DFT results

We ran LAK on La3NiIr2Zn3 (P-62m) (remark: doubtful: it includes the strain energy of another functional's geometry) and found that its mixing energy relative to LaIrZn and LaNiZn in the P-62m structure is -21.11 meV atom⁻¹.